DFT results

Crystal & Space group & System & Functional & Remark & Result \\
\hline
α-quartz silicon dioxide & P3221 & hydrogen interstitial paired with a substitutional arsenic impurity at the silicon site, charge 0, C1 symmetry, local vibrational mode: the 2nd highest of 4, in a phonon gap & RPBE at r2SCAN's lattice & its lab check passed, but had no case like this & ω_harm 1001 cm⁻¹ \\
Mo(H2O)(NH2) on β-Mo2N(001) with both Mo and N atoms in the terminating layer & - & - & optB88-vdW//rev-vdW-DF2 & the same calculation in rev-vdW-DF2 missed its lab check & formation energy relative to Mo(s), NH3(g), H2O(g) and H2(g) -0.66 eV \\
SiO2 on Si0.5Ge0.5(001) strained to Si & - & Si dangling bond (backed by two Si and one Ge, a model of the Pb1 centre) near the interface, 1.0 Å into the Si0.5Ge0.5 from interface 1 & HSE06 & one site in one model; this method failed its lab check on Si and SiC & effective correlation energy U (negative for negative-U behavior), charge state 0 0.86 eV \\
titanium disilicide & Fddd & ruthenium interstitial & r2SCAN & not checked against measurements & E_sol(Ru) vs. bulk Ru 2.26 eV \\
amorphous Al2O3 surface bearing 7.2 OH groups per nm² & - & reaction Mo(CO)6 → Mo(CO)5* + CO at a full inhibitor layer of butylamine (bound by BuNH2 + OH* → C4H10N* + H2O; 3.6 per nm²), 1.11 nm² cell, gas at 10 Pa & transition-state theory on rev-vdW-DF2//r2SCAN+rVV10 & not checked against measurements; an unconfirmed saddle; one patch of a glass that a learned potential made; the slab has a lower form; with estimated vibrations & kB T² d ln k/dT for the reaction from the adsorbed state at 250 °C 1.31 eV; decadic logarithm of the rate coefficient in s⁻¹ for reaction out of the adsorbed state at 250 °C -1.3; log10 of the reverse rate constant in s⁻¹ at 250 °C 11.7; log10 of the probability of reaction per gas-surface collision at 250 °C -15.9 \\
ClF3 on the Ge(100)-(2×1):H surface, one H on every dimer atom & - & coverage 0.78 per nm², intact & r2SCAN+rVV10 & at best metastable, as a reacted form is lower in r2SCAN+rVV10 & Q_Bader(adsorbate), net -0.48 e; vacuum level shift upon adsorption 0.80 eV \\
bare W(110) vs. amorphous Si3N4 (4.3 nm⁻² NH2, 4.3 nm⁻² NH) & - & initial uptake of tricarbonyl(cycloheptatriene)molybdenum after the inhibitor acetic acid (100 Pa; a full layer wherever it stays), precursor at 10 Pa & transition-state theory on r2SCAN+rVV10 (no better than guessing on published processes) & this method missed its lab check on sticking probabilities; first steps on ideal surfaces, not a film's selectivity; one patch of a glass that a learned potential made; the slab has a lower form; this approach missed its lab check on selectivity; uptake on Si3N4 is rough; uptake on W(110) is rough & base-10 logarithm of the uptake rate on W(110) relative to Si3N4 at 150 °C -2.9; base-10 logarithm of the uptake rate on W(110) relative to Si3N4 at 250 °C -3.0; base-10 logarithm of the uptake rate on W(110) relative to Si3N4 at 350 °C -3.1 \\
isolated Sb atom on defective free-standing ML 1H-MoS2 (one V_S, upper S sublayer) & - & at the transition state for passing through & r2SCAN+rVV10 & - & z (mid-plane of the sheet = 0) -1.43 Å; QTAIM charge of Sb 0.48 e; Hirshfeld spin moment of Sb 0.18 μB; total spin moment of the cell 1 μB; r_min(Sb–S) 2.29 Å; r_min(Sb–Mo) 2.60 Å \\
antimony-doped R3m InGaZnO4 with a dopant concentration of 1.4×10²¹ cm⁻³ (11.1% of the indium sites) & - & crystal with Ga and Zn in separate layers, periodic array of neutral dopants, at the undoped r2SCAN lattice, no spin-orbit coupling & HSE06 on r2SCAN geometries & not checked against measurements & mean energy of the Sb p level in the conduction band (above the valence band edge) 6.49 eV; bottom of the Sb p level in the conduction band (above the valence band edge) 6.34 eV; top of the Sb p level in the conduction band (above the valence band edge) 6.63 eV; filling of the Sb p level in the conduction band 0.0 %; share on Sb of the Sb p level in the conduction band 41 % \\
ferroelectric orthorhombic hafnia & - & vacant hafnium site, charge -3, spin 1/2, about C1 symmetry, nucleus: Hf with 7 O at 2.00 to 2.27 Å, 2.12 Å from the atom with the most spin & HSE06 & this charge is never the stable one; the electron may be partly the host's own; the isotropic part lacks core polarization & isotropic hyperfine coupling constant of ¹⁷⁷Hf -22.3 MHz; axial hyperfine constant b of hafnium-177 with A∥ = a + 2b -0.70 MHz \\
MeOH adsorbed on Mo(110), with half a layer of O in threefold hollows (2×1) & - & coverage 0.89 per nm², intact & rev-vdW-DF2 & - & closest bonding distance of adsorbate O to surface Mo 2.42 Å \\
isolated slab with 6 metal-atom layers built from bulk antipolar Pbca Hf0.5Zr0.5O2 in the (010) orientation & - & indexed on a 10.0 × 5.2 × 5.1 Å cell, Hf and Zr in alternate planes, with 5 H2O taken up on each face per 51 Å² cell & r2SCAN+rVV10 & not checked against measurements; some molecules are loosely bound and turn easily; sensitive to the arrangement of H & mean Bader charge of H2O bound to no cations (at the face with the lower vacuum level) -0.02 e \\